formula; symmetry; theory; ΔE_f [eV/atom]; expt.
Dy2Ni2Pb; P4/mbm, tetragonal; PBEsol; -0.50; -
orthorhombic perovskite TlCaCl3; Pnma; r2SCAN+rVV10; -2.18; -
OsTc3N2; P-6m2; r²SCAN; -0.04; -
Zr2B2C; R-3m; PBEsol; -0.99; -
ZrTiN2; I41/amd, tetragonal; r²SCAN; -1.87; -
K3V5O14; P-1, triclinic; r2SCAN+rVV10; -2.55; -
InSb3O6; P21, monoclinic; r2SCAN+rVV10; -1.46; -
Ta5Se8; R3m; r2SCAN+rVV10; -0.87; -
Sr7Ca4W2Re2O24; I41/a, tetragonal; r²SCAN; -2.85; -
WMo3O6; P1, triclinic; r2SCAN+U; -1.80; -
BeB7P8; F-43m, cubic; r²SCAN; -0.39; -
CdSn3GeTe4Se; P3m1, trigonal; r2SCANh; -0.28; -
Cu2Ta4O11; P212121; r2SCAN+U; -2.71; -
CoAlB4; Cmmm, orthorhombic; r²SCAN; 0.03; -
Cs6CdGeSb4; P21/m; r²SCAN; -0.51; -
Pd3SnO8; P2/m, monoclinic; r²SCAN; -0.77; -
K2YScO4; R-3m, rhombohedral; r²SCAN; -3.00; -
Pb3MnTe4; Pm-3m, cubic; r2SCAN+rVV10; -0.42; -
CuHg2GaS4; I-4, tetragonal; r²SCAN; -0.46; -
zinc-blende ZnS; F-43m; r2SCAN+rVV10; -0.97; formation enthalpy -202.9 kJ/mol (sphalerite, 298 K)
SmPd5Ag4; P4/mmm; r²SCAN; -0.38; -
Zn4Be13S16; C2, monoclinic; r²SCAN; -1.10; -
Zr3S2; P63/mmc, hexagonal; r²SCAN; -1.48; -
SiB2S3; R-3, rhombohedral; r²SCAN; -0.54; -